DFT results

According to r²SCAN, Mn₂Al₅ [P4/mbm] has a magnetization M of 0.68 μ_B/atom.

According to r²SCAN, La₅YGe₄ [R3̄] (remark: the magnetic order is undecided) has a magnetization M of 0.10 μ_B/atom.

At the r²SCAN level, LaHfFe₂ [P3m1] shows a magnetization M of 0.97 μ_B/atom.

According to r²SCAN, Nb3In6Si [P-421m] (remark: the magnetic order is undecided) has a magnetization M of 0.01 μ_B/atom.